Calculated properties

Compound	Space group	System	Method	Result
Mg2GaSbN4	Pmn21	electrons	HSE06 + spin-orbit coupling	thermopower at 600 K for a doping level of 1e+18 cm⁻³ -387 μV/K; thermopower at 600 K for a doping level of 1e+19 cm⁻³ -198 μV/K; thermopower at 600 K for a doping level of 1e+20 cm⁻³ -64 μV/K
MnAl2TiO6	R3	-	r²SCAN+U	F_vib including zero-point energy at 50 K 79 meV per atom; F_vib including zero-point energy at 100 K 78 meV per atom; F_vib including zero-point energy at 200 K 73 meV per atom; F_vib including zero-point energy at 298 K 62 meV per atom; F_vib including zero-point energy at 600 K -7 meV per atom; F_vib including zero-point energy at 1000 K -151 meV per atom